Task: estimate the HSE06 hybrid DFT result for CSe2 in I-42d.
Answer: net moment 0.00 μB per atom

Q: What does r2SCAN meta-GGA give for SrTa3O6 in Immm?
A: The net moment is 0.00 μB per atom.

Task: estimate the r2SCAN+U result for GdTiMoO6 in P21/m.
Answer: net moment 0.00 μB per atom

Task: estimate the DFT (PBEsol) result for Ir2Sb3 in P63/mmc.
Answer: net moment 0.00 μB per atom

Q: What does r2SCAN meta-GGA give for HfTi3Sn6O20 in Cmmm?
A: The net moment is 0.00 μB per atom.

Task: estimate the r2SCAN meta-GGA result for alpha-quartz silica in P3221.
Answer: net moment 0.00 μB per atom

Task: estimate the r2SCAN+U result for ZnNi4O8 in P63mc.
Answer: net moment 0.15 μB per atom

Q: What does r2SCAN+U give for Fe2Pt2O7 in C2/c?
A: The net moment is 0.00 μB per atom.

Q: What does r2SCAN meta-GGA give for Sc2BiO in P4/nmm?
A: The net moment is 0.00 μB per atom.

Task: estimate the DFT (PBEsol) result for Lu4As3Se in Cmmm.
Answer: net moment 0.00 μB per atom

Q: What does r2SCAN+U give for NaBi2NbO6 in Pa-3?
A: The net moment is 0.00 μB per atom.

Task: estimate the r2SCAN meta-GGA result for BaAcN4 in C2/m.
Answer: net moment 0.00 μB per atom